crystal	system	theory	remark	result
near-interface arsenic vacancy in the Al2O3/Ga-terminated GaAs(001) stack	GaAs side, 1.7 Å from interface 1, i.e. the upper (001) face of GaAs with cation termination meeting Al2O3	TASK	one site in one model; a metastable level in HSE06; the defect moves or rebonds away from this site; includes a wider rearrangement of the stack; the same calculation in HSE06 missed its lab check	transition level above valence band of GaAs (0/-1) 0.67 eV; transition level above valence band of GaAs (-1/-2) 0.96 eV
an O vacancy near the interface of HfO2 on GaAs(110)	3.2 Å into the amorphous HfO2 from interface 1, the upper (110) face of GaAs against HfO2, at a site bonded to 4 Hf	HSE06 hybrid DFT	one site in one model; a lower structure may be missing; this method missed its lab check	transition level above valence band of GaAs (+2/+1) 0.37 eV; transition level below conduction band of GaAs (+2/+1) 0.88 eV; transition level above valence band of amorphous HfO2 (+2/+1) 3.81 eV; transition level below conduction band of amorphous HfO2 (+2/+1) 1.74 eV
interstitial H in the near-interface region of a pseudomorphic In0.5Ga0.5P/GaAs(001) heterostructure	distance from interface 1 7.1 Å into GaAs, charge +1 structure bonded to 1 As + 1 Ga, charge -1 structure bonded to 1 Ga	r2SCAN meta-GGA	one site in one model; the same calculation in HSE06 missed its lab check	transition level above valence band of GaAs (+1/-1) 0.59 eV